amorphous HfO2 film surface with an areal OH density of 6.7/nm², reaction O-H* + Hf(MeCp)2Me(OMe) → O-Hf(MeCp)2Me* + MeOH (Hf(MeCp)2Me(OMe) = methoxo(methyl)bis(methylcyclopentadienyl)hafnium) at a full inhibitor layer of bis(dimethylamino)dimethylsilane (bound by SiMe2(NMe2)2 + H* → SiC4H12N* + C2H7N; 1.7 per nm²), 1.19 nm² periodic slab, gas held at 10 Pa
functional: transition-state theory on rev-vdW-DF2//r2SCAN+rVV10
remark: not checked against measurements; a product has no bond to the surface, and might desorb; a surface atom is drawn up, over an unknown barrier; one patch of a glass that a learned potential made; with estimated vibrations
kB T² d ln k_des/dT for the gaseous product at 250 °C: 0.77 eV
log10 of the desorption rate constant of the gaseous product in s⁻¹ at 250 °C: 8.3

hydroxylated monoclinic ZrO2(-111) facet bearing 4.5 bridging OH groups per square nanometer, reaction O-H* + MoO2Cl2 → O-MoO2Cl* + HCl, 1.33 nm² periodic slab, gas held at 10 Pa
functional: transition-state theory on r2SCAN+rVV10
remark: not checked against measurements
kB T² d ln k_des/dT for the gaseous product at 250 °C: 0.62 eV
log10(A_des / s⁻¹) for the gaseous product at 250 °C: 15.4
log10 of the desorption rate constant of the gaseous product in s⁻¹ at 250 °C: 9.4

Cu2O(100) with bridging OH at an areal density of 5.6/nm², standing in for copper's native oxide, reaction O-H* + WCl5 → O-WCl4* + HCl, 1.43 nm² periodic slab, gas held at 10 Pa
functional: transition-state theory on rev-vdW-DF2//r2SCAN+rVV10
remark: not checked against measurements; a lower, reacted state exists; with estimated vibrations
kB T² d ln k_des/dT for the gaseous product at 250 °C: 0.29 eV
log10 of the desorption rate constant of the gaseous product in s⁻¹ at 250 °C: 12.1

amorphous Al2O3 film surface with an areal OH density of 7.2/nm², reaction [C4H4N]* + MoCl5 → Cl* + [C4H4N]MoCl4 at a full inhibitor layer of pyrrole (bound by pyrrole + OH* → C4H4N* + H2O; 2.7 per nm²), less one molecule per cell,, 1.11 nm² periodic slab, gas held at 10 Pa
functional: transition-state theory on r2SCAN+rVV10
remark: not checked against measurements; in the adsorbed product the ligand only bridges to the surface; one patch of a glass that a learned potential made; the slab has a lower form; with estimated vibrations
kB T² d ln k_des/dT for the gaseous product at 400 °C: 0.98 eV
log10(A_des / s⁻¹) for the gaseous product at 400 °C: 18.5
log10 of the desorption rate constant of the gaseous product in s⁻¹ at 400 °C: 11.1

bare copper(111), reaction C4H9S* + NH3 → BuSH + NH2* at a full inhibitor layer of butanethiol (bound by BuSH → C4H9S* + ½ H2; 6.1 per nm²), 1.48 nm² periodic slab, gas held at 10 Pa
functional: transition-state theory on rev-vdW-DF2//r2SCAN+rVV10
remark: r2SCAN+rVV10 missed its lab check on layers' densities and losses
kB T² d ln k_des/dT for the gaseous product at 250 °C: 0.61 eV
log10 of the desorption rate constant of the gaseous product in s⁻¹ at 250 °C: 12.4

native oxide of Co metal (wurtzite CoO(0001) model, 5.7 bridging OH groups per nm²), reaction Ru(tmm)(CO)3 → C7H5O3Ru* + H* (by C-H scission, and then H2O leaves to the gas; Ru(tmm)(CO)3 = tricarbonyl(trimethylenemethane)ruthenium) at a full inhibitor layer of acetylacetone (enol) (bound by Hacac + OH* → C5H7O2* + H2O; 2.8 per nm²), less one molecule per cell,, 1.40 nm² periodic slab, gas held at 10 Pa
functional: transition-state theory on optB88-vdW//r2SCAN+rVV10
remark: not checked against measurements; other bonds change too; this method nearly closes the oxide's gap; with estimated vibrations
kB T² d ln k_des/dT for the gaseous product at 250 °C: 0.70 eV
log10 of the desorption rate constant of the gaseous product in s⁻¹ at 250 °C: 10.0

amorphous Ta2O5 film surface with an areal OH density of 4.7/nm², reaction Mo(cht)(CO)3 → Mo(cht)(CO)2* + CO (Mo(cht)(CO)3 = tricarbonyl(cycloheptatriene)molybdenum), 1.27 nm² periodic slab, gas held at 10 Pa
functional: transition-state theory on HSE06-D3(BJ)//r2SCAN+rVV10
remark: not checked against measurements; one patch of a glass that a learned potential made; other bonds change too; the slab has a lower form
kB T² d ln k_des/dT for the gaseous product at 250 °C: 0.40 eV
log10 of the desorption rate constant of the gaseous product in s⁻¹ at 250 °C: 11.5

amorphous SiO2 with 4.1 OH per nm², reaction [C4H10O3P]* + Mo(cht)(CO)3 → [C4H10O3P]Mo(cht)(CO)2* + CO (Mo(cht)(CO)3 = tricarbonyl(cycloheptatriene)molybdenum) at a full inhibitor layer of butylphosphonic acid (bound by BuPO3H2 + OH* → PC4H10O3* + H2O; 3.4 per nm²), 1.45 nm² cell, gas at 10 Pa
functional: transition-state theory on HSE06-D3(BJ)//r2SCAN+rVV10
remark: not checked against measurements; one patch of a glass that a learned potential made; the separated products may be too high; the slab has a lower form; with estimated vibrations
kB T² d ln k_des/dT for the gaseous product at 250 °C: 0.77 eV
log10 of the desorption rate constant of the gaseous product in s⁻¹ at 250 °C: 7.7

silicon (100)-(2×1) surface in which every dimer carries one OH group and one hydrogen atom (OH always on the same side of the row), reaction O-H* + SiMe3(NMe2) → O-SiMe3* + HNMe2 (SiMe3(NMe2) = (dimethylamino)trimethylsilane), 1.18 nm² periodic slab, gas held at 10 Pa
functional: transition-state theory on optB88-vdW//r2SCAN+rVV10
remark: not checked against measurements
kB T² d ln k_des/dT for the gaseous product at 250 °C: 0.31 eV
log10 of the desorption rate constant of the gaseous product in s⁻¹ at 250 °C: 12.0

a-Si3N4 with 4.3 NH2/nm² and 4.3 NH/nm², reaction NH2* + MeSO3H → O3SMe* + NH3 (MeSO3H = methanesulfonic acid), 1.16 nm² periodic slab, gas held at 10 Pa
functional: transition-state theory on HSE06-D3(BJ)//r2SCAN+rVV10
remark: not checked against measurements; its edge-sharing tetrahedra may be unusually reactive; one patch of a glass that a learned potential made; the slab has a lower form
kB T² d ln k_des/dT for the gaseous product at 250 °C: 0.24 eV
log10 of the desorption rate constant of the gaseous product in s⁻¹ at 250 °C: 12.2

amorphous TiO2 film surface with an areal OH density of 4.1/nm², reaction O-H* + TiCl4 → O-TiCl3* + HCl, 1.46 nm² periodic slab, gas held at 10 Pa
functional: transition-state theory on HSE06-D3(BJ)//r2SCAN+rVV10
remark: not checked against measurements; one patch of a glass that a learned potential made
kB T² d ln k_des/dT for the gaseous product at 250 °C: 0.38 eV
log10 of the desorption rate constant of the gaseous product in s⁻¹ at 250 °C: 11.6

bare Ru(0001), reaction [C4H7O]* + Ru(tmm)(CO)3 → [C4H7O]Ru(tmm)(CO)2* + CO (Ru(tmm)(CO)3 = tricarbonyl(trimethylenemethane)ruthenium) at a full inhibitor layer of butanal (bound by butanal → C4H7O* + ½ H2; 3.8 per nm²), less one molecule per cell,, 1.57 nm² cell, gas at 10 Pa
functional: transition-state theory on rev-vdW-DF2//r2SCAN+rVV10
remark: not checked against measurements; the separated products may be too high; with estimated vibrations
kB T² d ln k_des/dT for the gaseous product at 250 °C: 1.01 eV
log10 of the desorption rate constant of the gaseous product in s⁻¹ at 250 °C: 4.9

amorphous Si2N2O with surface coverages of 1.7 nm⁻² for NH2, 3.4 nm⁻² for OH and 3.4 nm⁻² for NH, reaction O-H* + SiHCl3 → O-SiHCl2* + HCl, 1.18 nm² periodic slab, gas held at 10 Pa
functional: transition-state theory on rev-vdW-DF2//r2SCAN+rVV10
remark: not checked against measurements; its edge-sharing tetrahedra may be unusually reactive; one patch of a glass that a learned potential made; the adsorbed by-product has given its proton to another atom; the slab has a lower form
kB T² d ln k_des/dT for the gaseous product at 250 °C: 0.58 eV
log10 of the desorption rate constant of the gaseous product in s⁻¹ at 250 °C: 10.5

TiN(111), with a full layer of O in the places of the next N, and H on one O in three, reaction O-H* + Si(nPr)(OMe)3 → O-Si(nPr)(OMe)2* + MeOH (Si(nPr)(OMe)3 = trimethoxy(propyl)silane), 0.93 nm² cell, gas at 10 Pa
functional: transition-state theory on rev-vdW-DF2//r2SCAN+rVV10
remark: not checked against measurements
kB T² d ln k_des/dT for the gaseous product at 250 °C: 0.46 eV
log10 of the desorption rate constant of the gaseous product in s⁻¹ at 250 °C: 11.1

AlN(0001) slab in which three of every four top aluminum atoms carry NH2 and the fourth carries NH3, reaction N-H* + Hf(MeCp)2Me2 → N-Hf(MeCp)2Me* + CH4 (with that N pulled off the surface in the product's settled form, so that the unit has no bond to the surface; Hf(MeCp)2Me2 = dimethylbis(methylcyclopentadienyl)hafnium), 1.00 nm² periodic slab, gas held at 10 Pa
functional: transition-state theory on optB88-vdW//r2SCAN+rVV10
remark: not checked against measurements; a product has no bond to the surface, and might desorb; the polar slab has an unscreened field
kB T² d ln k_des/dT for the gaseous product at 250 °C: 0.22 eV
log10 of the desorption rate constant of the gaseous product in s⁻¹ at 250 °C: 11.0

clean C54-TiSi2(001) surface, reaction [C4H10O3P]H* + Hf(NMe2)4 → [C4H10O3P]Hf(NMe2)3* + HNMe2 (Hf(NMe2)4 = tetrakis(dimethylamido)hafnium) at a full inhibitor layer of butylphosphonic acid (bound by BuPO3H2 → PC4H10O3* + H*; 3.8 per nm²), 1.57 nm² periodic slab, gas held at 10 Pa
functional: transition-state theory on optB88-vdW//r2SCAN+rVV10
remark: not checked against measurements; other bonds change too; the slab has a lower form; with estimated vibrations
kB T² d ln k_des/dT for the gaseous product at 250 °C: 0.93 eV
log10 of the desorption rate constant of the gaseous product in s⁻¹ at 250 °C: 9.6

model native oxide of Mo: a-MoO3, 4.1 OH nm⁻², reaction O-H* + Hf(OiPr)4 → O-Hf(OiPr)3* + iPrOH (Hf(OiPr)4 = tetraisopropoxohafnium), 1.46 nm² periodic slab, gas held at 10 Pa
functional: transition-state theory on rev-vdW-DF2//r2SCAN+rVV10
remark: not checked against measurements; an upper limit; one patch of a glass that a learned potential made; with estimated vibrations
kB T² d ln k_des/dT for the gaseous product at 250 °C: 0.67 eV
log10 of the desorption rate constant of the gaseous product in s⁻¹ at 250 °C: 9.4